DFT (r2SCAN) predicts that the V_{Ga}[0] defect (site 1 of 6) in Ga6P2AsSb3 (space group P1) (24-atom simulation cell) has a mean radial displacement of the defect's first coordination shell (positive outward) of -0.143 Å and a greatest distance moved by any host atom of 0.296 Å. DFT (r2SCAN) gives the V_{N}[0] defect (site 3 of 7) in Sc4GaAl2N7 (space group Cm) (28-atom simulation cell) a mean radial displacement of the defect's first coordination shell (positive outward) of 0.082 Å and a greatest distance moved by any host atom of 0.243 Å.